First-principles data

Task: estimate the r²SCAN+rVV10 result for a tetragonal BaNb7O9(001)/cubic ZrO2(111) junction (remark: this method failed a lab check: work of separation).
Answer: interface separation energy 1.21 J/m²

Q: What does r²SCAN with HSE06 band edges give for the NiB/Si(110) interface (remark: this method failed its lab check)?
A: The Φ_Bn is 0.55 eV and the Φ_Bp is 0.57 eV.